Zn₂NbZr (Amm2), (010) surface, 7.9 Å thick layer by optB88-vdW => density of states within about 0.2 eV of the Fermi energy 1.146 states/eV per atom
Ta₂HfC₃ (Immm) by PBE => density of states within about 0.2 eV of the Fermi energy 0.281 states/eV per atom, shear modulus (VRH average) 213.8 GPa, Hill Young's modulus EH 516.5 GPa, Voigt-Reuss-Hill Poisson ratio ν_VRH 0.208, polycrystalline longitudinal elastic wave velocity vl 6.494 km s⁻¹, vt (polycrystal) 3.942 km s⁻¹
hcp Ag (P63/mmc), (10-10) surface, 9.9 Å film by PBEsol => density of states within about 0.2 eV of the Fermi energy 0.289 states/eV per atom
SnAg₃ (Pmmn), (100) surface, 4.8 Å thick layer by revPBE => density of states within about 0.2 eV of the Fermi energy 0.464 states/eV per atom
β-MoB (Cmcm), (001) surface, 7.7 Å film by r2SCAN => density of states within about 0.2 eV of the Fermi energy 0.628 states/eV per atom
PtSnNbS₆ (Cm), freestanding sheet, 2-layer by PBE => density of states within about 0.2 eV of the Fermi energy 0.363 states/eV per atom
FeSb₂ (Pnnm), (010) surface, 9.6 Å thick layer by PBEsol (remark: doubtful) => density of states within about 0.2 eV of the Fermi energy 0.841 states/eV per atom
MnCrTe₂ (P3̄m1), (112̄0) surface, 6.1 Å thick layer by PBEsol => density of states within about 0.2 eV of the Fermi energy 0.636 states/eV per atom, spin polarisation near the Fermi level 29.12 %, highest spin magnetic moment among all atomic sites 3.616 μ_B